DFT results

- RuCl(CO)₃ on Al/Ru-terminated RuAl(110): rev-vdW-DF2 largest Ru-C bond length inside the adsorbate 2.52 Å, largest C-O bond length inside the adsorbate 1.24 Å, d(Ru–O) in the adsorbate 2.25 Å, d(Ru–Cl) in the adsorbate 2.57 Å